| compound | space group | case | method | remark | result |
|---|---|---|---|---|---|
| CuCl adsorbed on Al-terminated θ-CuAl2(001) precovered with 15.7 Al per nm² | - | supercell area of 1.46 nm² | RPBE//rev-vdW-DF2 | the same calculation in rev-vdW-DF2 missed its lab check on clean surfaces; the surface itself rearranges; an adsorbed state may be short-lived; it may split as it lands | adsorption energy E_ads (negative = bound) -2.78 eV |
| Al | No. 225 | suspended (100)-oriented film, 1.2 nm in thickness,, number of atomic layers N = 6 | RPBE on rescaled r2SCAN geometries | this method missed its lab check on elements' work functions | Φ 4.18 eV |
| wurtzite AlN with Y on 50% of the cation sites | - | stress-free, one quasi-random Al24Y24N48 cell | r2SCAN+rVV10 | - | effective coordination of Al atoms 3.8; mean bond length around Al 1.924 Å; effective coordination of Y atoms 4.1; mean bond length around Y 2.260 Å; effective coordination of N atoms 3.3; mean bond length around N 2.023 Å |
| perovskite SrHfO₃ supercell of 8 formula units with 1 Hf vacancy and 2 O vacancies | - | minimum-energy configuration among those sampled, fully optimized, P1 symmetry, a ≤ b ≤ c in pseudocubic notation, monodomain, clamped-cell response at 0 K | PBEsol | the same calculation in r2SCAN+rVV10 missed its lab check | smallest eigenvalue of the static dielectric tensor 21.9; second-largest principal static dielectric constant 22.9; largest eigenvalue of the static dielectric tensor 27.8 |
| polar o-HfO₂ with 6.25% of the cations replaced by Al, placed by filling adjacent cation planes normal to its b axis in turn, and 1.56% of the O sites vacant for compensation | - | Hf₃₀Al₂O₆₃ cell at zero stress, coherent polarization reversal along the Pbcm pathway, O ions moving across the cation planes | r2SCAN+rVV10 | this method missed its lab check; real films switch at far lower fields | forward intrinsic coercive field (maximum-slope estimate from the switching path) 17.3 MV/cm; ideal coercive field from the steepest point of the switching energy profile, backward 19.0 MV/cm |
| V_O at a (100) 180° domain wall in tetragonal BaTiO₃ | - | film lattice parameters a and b pinned to SrTiO₃, defect charge +2, on site (0, 0.5, 0.5) of the non-polar prototype cell, one defect in every 65 Å² of wall plane, wall held planar throughout its motion | HSE06 on r2SCAN+rVV10 geometries | not checked against measurements; uncorrected for its images' field, which can attract the wall; may not be converged with the cell's length | easier-direction activation barrier for a domain-wall step across the defect 0.354 eV; migration barrier for the domain-wall step through the defect, harder direction 0.390 eV; overall DW propagation barrier across the defect site (easier direction) 0.459 eV; maximum cumulative energy rise as the domain wall passes the defect, harder direction 0.460 eV |
| fluorine-terminated silicon (111) with one Si-F bond per top-layer atom | - | etch step (*Si)2SiF2 + HCl(g) → (*Si)SiClF2 + *SiH (HCl breaking the Si-Si back bond; once the site has reacted with 1 F2), cell area 1.15 nm² | r2SCAN+rVV10 | this method missed its lab check on barriers; an adsorbed atom starts beneath the surface | activation energy from the adsorbed state 1.44 eV; barrier height relative to the separated reactants 1.28 eV; overall reaction barrier, taken as the greatest climb from any state to one after it 1.44 eV |
| the gas-phase dissociative electron attachment e⁻ + Bi(OH) → Bi + OH⁻ | - | - | r2SCAN-D4//ωB97X-D3(BJ) | not checked against measurements | thermochemical onset at 0 K 1.12 eV |